First-principles data

Crystal; System; Method; Remark; Result
chlorine interstitial (Cl_i) in a-InGaZnO₄ quenched at a rate of 3 K/ps; charge -1, as a chloride ion, with Cl bonded to Ga at 2.56 Å, Zn at 2.78 Å, Zn at 2.79 Å; DFT-r2SCAN; a learned potential made the glass; "wavenumber of the highest harmonic normal mode of the defect in a frozen host 241 cm-1; Bader partial charge on that chlorine -0.71 e"
F on O's site in amorphous In-Ga-Zn oxide (In:Ga:Zn = 3:2:1); charge +1, as a fluoride ion, with F bonded to In at 2.21 Å, In at 2.29 Å, In at 2.31 Å; DFT-r2SCAN; a learned potential made the glass; "wavenumber of the highest harmonic normal mode of the defect in a frozen host 321 cm-1; Bader partial charge on that fluorine -0.79 e"
F occupying the oxygen site in amorphous 10:1:1 In-Ga-Zn oxide; charge state +1, F⁻ ion bound to Ga (1.91 Å), In (2.28 Å) and In (2.44 Å); DFT-r2SCAN; a learned potential made the glass; "wavenumber of the highest harmonic normal mode of the defect in a frozen host 434 cm-1; Bader partial charge on that fluorine -0.81 e"
substitutional N at the O site in amorphous Ga₂O₃; charge -1, as a nitride ion, with N bonded to Ga at 1.84 Å, Ga at 1.84 Å, Ga at 1.88 Å; DFT-r2SCAN; a learned potential made the glass; "wavenumber of the highest harmonic normal mode of the defect in a frozen host 724 cm-1; Bader partial charge on that nitrogen -1.60 e"
substitutional nitrogen impurity (N_O) in an amorphous oxide of Ga and Zn in the atomic ratio 1:1; charge -1, as a nitride ion, with N bonded to Ga at 1.86 Å, Ga at 1.86 Å, Ga at 1.91 Å; DFT-r2SCAN; a learned potential made the glass; "wavenumber of the highest harmonic normal mode of the defect in a frozen host 735 cm-1; Bader partial charge on that nitrogen -1.60 e"
substitutional nitrogen impurity (N_O) in an amorphous oxide of In and Ga in the atomic ratio 1:1; charge -1, as a nitride ion, with N bonded to Ga at 1.94 Å, Ga at 1.94 Å, In at 2.15 Å, In at 2.46 Å; DFT-r2SCAN; a learned potential made the glass; "wavenumber of the highest harmonic normal mode of the defect in a frozen host 642 cm-1; Bader partial charge on that nitrogen -1.57 e"
interstitial fluorine in amorphous gallium zinc oxide (Ga:Zn = 2:1); charge: -1, species: fluoride, F neighbors: Ga 1.93 Å, Ga 1.99 Å; DFT-r2SCAN; a learned potential made the glass; "wavenumber of the highest harmonic normal mode of the defect in a frozen host 417 cm-1; Bader partial charge on that fluorine -0.79 e"
Cl on O's site in amorphous In-Ga oxide (In:Ga = 2:1); charge -1, as a chloride ion, with two electrons trapped near it, with Cl bonded to In at 2.45 Å, In at 2.57 Å, Ga at 2.68 Å; DFT-r2SCAN; "a learned potential made the glass; in a larger cell the conduction band may take its electrons"; "wavenumber of the highest harmonic normal mode of the defect in a frozen host 295 cm-1; Bader partial charge on that chlorine -0.65 e"
fluorine interstitial (F_i) in a-In-Ga-Zn-O with In:Ga:Zn = 5:1:3; charge -1, as a fluoride ion, with F bonded to In at 2.16 Å, In at 2.23 Å, Zn at 2.30 Å; DFT-r2SCAN; a learned potential made the glass; "wavenumber of the highest harmonic normal mode of the defect in a frozen host 396 cm-1; Bader partial charge on that fluorine -0.81 e"
interstitial oxygen in amorphous indium gallium oxide (In:Ga = 1:2); charge -2, as an oxide ion, with O bonded to Ga at 1.90 Å, Ga at 1.90 Å, Ga at 2.04 Å; DFT-r2SCAN; a learned potential made the glass; "wavenumber of the highest harmonic normal mode of the defect in a frozen host 624 cm-1; Bader partial charge on that oxygen -1.33 e"
N occupying the oxygen site in amorphous 2:1:2 In-Ga-Zn oxide; charge -1, as a nitride ion, with N bonded to Ga at 1.93 Å, Ga at 1.94 Å, In at 2.07 Å, In at 2.18 Å; DFT-r2SCAN; a learned potential made the glass; "wavenumber of the highest harmonic normal mode of the defect in a frozen host 700 cm-1; Bader partial charge on that nitrogen -1.58 e"
substitutional chlorine impurity (Cl_O) in an amorphous oxide of In and Zn in the atomic ratio 1:3; charge -1, as a chloride ion, with two electrons trapped near it, with Cl bonded to Zn at 2.43 Å, Zn at 2.62 Å, Zn at 2.70 Å, Zn at 2.75 Å; DFT-r2SCAN; "a learned potential made the glass; the ion has left its site, so it's more like an interstitial near a neutral vacancy; in a larger cell the conduction band may take its electrons"; "wavenumber of the highest harmonic normal mode of the defect in a frozen host 247 cm-1; Bader partial charge on that chlorine -0.70 e"
interstitial chlorine in amorphous indium zinc oxide (In:Zn = 1:2); charge -1, as a chloride ion, with Cl bonded to Zn at 2.30 Å, Zn at 2.43 Å, Zn at 2.46 Å, In at 2.92 Å; DFT-r2SCAN; a learned potential made the glass; "wavenumber of the highest harmonic normal mode of the defect in a frozen host 259 cm-1; Bader partial charge on that chlorine -0.65 e"
one added water molecule (whole or as two hydroxyls) in amorphous Ga-Zn oxide (Ga:Zn = 5:1); charge 0, as two hydroxyls, with O bonded to Ga at 1.97 Å, Ga at 2.08 Å, Ga at 2.11 Å, and O bonded to Ga at 1.86 Å, Ga at 2.15 Å; DFT-r2SCAN; a learned potential made the glass; "wavenumber of the highest harmonic normal mode of the defect in a frozen host 3768 cm-1; mean q_Bader of that O -1.29 e"
substitutional F at the O site in amorphous In₂O₃; charge state +1, fluoride ion, F–In bond lengths 2.24, 2.28 and 2.40 Å; DFT-r2SCAN; a learned potential made the glass; "wavenumber of the highest harmonic normal mode of the defect in a frozen host 295 cm-1; Bader partial charge on that fluorine -0.81 e"
interstitial F in amorphous Ga-Zn oxide (Ga:Zn = 1:2); charge -1, as a fluoride ion, with F bonded to Ga at 1.95 Å, Zn at 2.32 Å, Zn at 2.35 Å; DFT-r2SCAN; a learned potential made the glass; "wavenumber of the highest harmonic normal mode of the defect in a frozen host 368 cm-1; Bader partial charge on that fluorine -0.81 e"
one absorbed water molecule (undissociated or split into a hydroxyl pair) in an amorphous oxide with cation ratio In:Ga:Zn = 3:1:1; charge 0, as two hydroxyls, with O bonded to Zn at 2.05 Å, In at 2.10 Å, In at 2.53 Å, and O bonded to In at 2.19 Å, In at 2.22 Å, In at 2.33 Å; DFT-r2SCAN; a learned potential made the glass; "wavenumber of the highest harmonic normal mode of the defect in a frozen host 3252 cm-1; mean q_Bader of that O -1.29 e"
substitutional chlorine impurity (Cl_O) in an amorphous oxide of In and Zn in the atomic ratio 1:1; charge -1, as a chloride ion, with two electrons trapped near it, with Cl bonded to In at 2.51 Å, In at 2.56 Å, In at 2.72 Å; DFT-r2SCAN; "a learned potential made the glass; in a larger cell the conduction band may take its electrons"; "wavenumber of the highest harmonic normal mode of the defect in a frozen host 289 cm-1; Bader partial charge on that chlorine -0.66 e"
substitutional nitrogen impurity (N_O) in an amorphous oxide of In and Zn in the atomic ratio 1:5; charge -1, as a nitride ion, with N bonded to Zn at 1.91 Å, Zn at 1.97 Å, Zn at 2.03 Å, Zn at 2.15 Å, In at 2.36 Å; DFT-r2SCAN; "a learned potential made the glass; in a larger cell the conduction band may take its electrons"; "wavenumber of the highest harmonic normal mode of the defect in a frozen host 595 cm-1; Bader partial charge on that nitrogen -1.50 e"
substitutional nitrogen impurity (N_O) in an amorphous oxide of In and Zn in the atomic ratio 2:1; charge state -1, nitride ion, bond lengths N–Zn 2.05 Å and N–In 2.18, 2.18 and 2.24 Å; DFT-r2SCAN; a learned potential made the glass; "wavenumber of the highest harmonic normal mode of the defect in a frozen host 529 cm-1; Bader partial charge on that nitrogen -1.53 e"
Cl occupying the oxygen site in amorphous 1:3:6 In-Ga-Zn oxide; charge +1, as a chloride ion, with Cl bonded to Zn at 2.32 Å, Ga at 2.34 Å, Zn at 2.35 Å, Zn at 2.61 Å; DFT-r2SCAN; a learned potential made the glass; "wavenumber of the highest harmonic normal mode of the defect in a frozen host 293 cm-1; Bader partial charge on that chlorine -0.63 e"
N occupying the oxygen site in amorphous 5:1:6 In-Ga-Zn oxide; charge -1, as a nitride ion, with N bonded to Zn at 1.90 Å, Zn at 1.94 Å, Zn at 1.97 Å, In at 2.10 Å; DFT-r2SCAN; a learned potential made the glass; "wavenumber of the highest harmonic normal mode of the defect in a frozen host 660 cm-1; Bader partial charge on that nitrogen -1.50 e"
oxygen interstitial (O_i) in a-In-Ga-Zn-O with In:Ga:Zn = 2:3:1; charge -2, as an oxide ion, with O bonded to Zn at 2.00 Å, Ga at 2.04 Å, In at 2.24 Å, In at 2.28 Å; DFT-r2SCAN; a learned potential made the glass; "wavenumber of the highest harmonic normal mode of the defect in a frozen host 468 cm-1; Bader partial charge on that oxygen -1.30 e"
N on O's site in amorphous In-Ga-Zn oxide (In:Ga:Zn = 1:4:1); charge -1, as a nitride ion, with N bonded to Ga at 1.87 Å, Ga at 2.00 Å, Ga at 2.01 Å, Ga at 2.04 Å; DFT-r2SCAN; a learned potential made the glass; "wavenumber of the highest harmonic normal mode of the defect in a frozen host 721 cm-1; Bader partial charge on that nitrogen -1.66 e"